Computed values

Q: What does r2SCAN give for Fr2HfCl6 (Fm-3m)?
A: The formation energy from the elements is -2.3 eV per atom.

Task: estimate the r2SCAN result for HgCd (P6/mmm).
Answer: total magnetic moment per atom 0.0 Bohr magnetons per atom

Q: What does r2SCAN give for trigonal BiGeAsO₆ (P312)?
A: The Fröhlich α_e is 1.84, the electron Fröhlich polaron binding energy E_pol is 111.2 meV, the hole Fröhlich coupling constant α is 2.16, the E_b of the large hole polaron is 132.2 meV, the mean longitudinal optical phonon energy ħω_LO is 59 meV and the high-frequency relative permittivity used in polaron modelling is 4.67.

Task: estimate the r2SCAN+rVV10 result for orthorhombic Ti₂BN (Cmcm).
Answer: formation energy from the elements -1.5 eV per atom

Q: What does PET-MAD, harmonic (on a structure that the potential relaxed and DFT didn't) give for Ca2WH7 (Fmm2) (element: H)?
A: The frequency of the softest zone-centre optic mode with a machine-learning interatomic potential (negative when imaginary) is -139 cm-1, the MLIP highest zone-center phonon frequency without the non-analytical correction is 1915 cm-1, the MLIP-predicted frequency of the softest cell-doubling mode (negative for an unstable mode) is -234 cm-1, the most negative phonon frequency (MLIP, 0 if no imaginary modes) is -234 cm-1 and the maximum phonon frequency (machine-learning potential) is 1915 cm-1.

Q: What does r2SCAN give for tetragonal YbRu₂Si₂ (I4/mmm)?
A: The total magnetic moment per atom is 0.0 Bohr magnetons per atom.

Task: estimate the r2SCAN result for triclinic TaNbH₆As₄O₁₈ (P1).
Answer: formation energy from the elements -1.6 eV per atom

Q: What does r2SCAN give for rhombohedral Be₇GeN₆ (R3̄m)?
A: The average volume per atom is 8 Å3/atom.

Q: What does PBEsol give for tetragonal Rh₂H (P4̄m2)?
A: The formation energy from the elements is 0.1 eV per atom.

Task: estimate the r2SCAN result for monoclinic RbZnSb₂ (P2₁/c).
Answer: mass density 4.67 g/cc, decomposition energy (negative if stable) 66 meV atom⁻¹ and crystal binding energy relative to isolated atoms 2.15 eV per atom

Task: estimate the PET-MAD, harmonic (on a structure that the potential relaxed and DFT didn't) result for rhombohedral PtCuBe₄ (R3m).
Answer: frequency of the softest zone-centre optic mode with a machine-learning interatomic potential (negative when imaginary) 149 cm-1, MLIP highest zone-center phonon frequency without the non-analytical correction 782 cm-1, MLIP-predicted frequency of the softest cell-doubling mode (negative for an unstable mode) 76 cm-1, most negative phonon frequency (MLIP, 0 if no imaginary modes) 0 cm-1, maximum phonon frequency (machine-learning potential) 782 cm-1 and average phonon frequency from a machine-learning interatomic potential 340 cm-1

Task: estimate the r2SCAN result for orthorhombic TlBiMo₂O₈ (I222).
Answer: closest approach in energy of the next band to the lowest conduction band in the vicinity of the CBM 0.10 eV, minimum VB1–VB2 splitting over states near the VBM 0.32 eV, energy of the lowest opposite-spin conduction state above the conduction band minimum 0.00 eV and depth of the highest opposite-spin valence state below the valence band maximum 0.00 eV

Q: What does r2SCAN give for orthorhombic LaScO₃?
A: The high-frequency dielectric constant is 4.63, the lowest zone-centre optical mode frequency is 92 cm-1, the maximum zone-center phonon frequency with LO-TO splitting is 669 cm-1, the lowest IR-active phonon frequency is 105 cm-1 and the static birefringence Δn(0) is 0.20.

Q: What does PBE+D3 give for rhombohedral (NO₂)BrF₆ (R3̄)?
A: The formation energy from the elements is -0.8 eV per atom.

In experiments on CaP2O6 (monoclinic, P21/c), the density is 2.872 g/cm³ (crystalline polyphosphate fibre).
Task: estimate the r2SCAN result for tetragonal CaP₂O₆ (P4₃2₁2) (ISPIN = 1).
Answer: mass density 2.54 g/cc and crystal binding energy relative to isolated atoms 5.57 eV per atom

Task: estimate the a learned potential, in random cells that it relaxed and DFT didn't result for ZrAl3-type Pd3In (I4/mmm) (pair: In Pd).
Answer: ordering energy from a machine-learned potential 137 meV atom⁻¹

Task: estimate the r2SCAN+rVV10 with independent particles and HSE06's gap, where absorption reaches 1 per μm result for GaS (C2/m) (gap: HSE06, wavelength: 589, thickness: 500) (remark: by direct transitions alone, 0.32 eV above the indirect gap).
Answer: absorption onset (α = 1 μm⁻¹) 3.02 eV

Q: What does r2SCAN give for CaHgSn6 (Fm-3m)?
A: The mass density is 7.36 g/cc, the decomposition energy (negative if stable) is 185 meV atom⁻¹, the crystal binding energy relative to isolated atoms is 2.80 eV per atom and the density of states at the Fermi energy is 0.46 per eV per atom.

Q: What does r2SCAN+rVV10 give for tetragonal LaOsC (P4/mmm) (ISPIN = 1)?
A: The average volume per atom is 19 Å3/atom.

Task: estimate the r2SCAN result for monoclinic Ba₂MoO₅ (P2₁/c).
Answer: theoretical minimum direct band gap 2.22 eV

Task: estimate the HSE06 result for monoclinic Na₃PO₂S₂ (Cm).
Answer: theoretical VBM–CBM gap 4.6 eV

Q: What does r2SCAN give for hexagonal ScZrInN (P6₃mc)?
A: The formation energy from the elements is -1.3 eV per atom.

Q: What does r2SCAN give for CaAl2Si2O8 (P21) (remark: without LO-TO splitting)?
A: The highest-frequency Γ mode without LO–TO splitting is 1120 cm-1.

Q: What does r2SCAN give for tetragonal CsRb(N₃)Br (P4/nmm)?
A: The formation energy from the elements is -0.8 eV per atom.